Computed values

Formula; Symmetry; System; Theory; Strain energy Es [meV atom⁻¹]; Average in-plane stress (tensile positive) [GPa]
CN; Pnnm; (010)-plane biaxial strain: -4.5%; PET-OMat-S (machine-learned potential); 78.77; -46.79
Mo₃WO₁₂; Cm; (001)-plane biaxial strain: +1.2%; PBEsol; 1.721; 1.517